We ran r²SCAN on P substituting for O (PO) in monoclinic HfO2 (q = -1, 3-fold coordinated O site, host O–Hf bond lengths 2.04–2.14 Å) (remark: such values missed their lab check) and found that its initial-state ΔBE(O 1s) vs. defect-free crystal (single atom at r = 3.1 Å from defect center) is -0.19 eV, its initial-state O 1s BE shift vs. the perfect crystal (avg. of 2 atoms, 3.2 Å from defect center) is -0.10 eV and its initial-state ΔBE(O 1s) vs. defect-free crystal (single atom at r = 4.7 Å from defect center) is -0.31 eV.